DFT results

- Fr2ZnF4 (space group I4/mmm): HSE06 hybrid DFT calculated E_g 6.39 eV
- Cs6AuH3Br2 (space group C2/m): HSE06 hybrid DFT calculated E_g 3.25 eV